compound & space group & system & method & calculated blueshift of the optical absorption onset from the electronic band gap [eV] & n(589 nm) & birefringence value (Δn) at λ = 589 nm \\
\hline
Sn$_{23}$O$_{44}$ & P2/m, No. 10 & gap: G0W0, wavelength: 589, thickness: 500 & an independent-particle absorption spectrum (r2SCAN, shifted to G0W0's gap) & 1.91 & 1.95 & 0.134 \\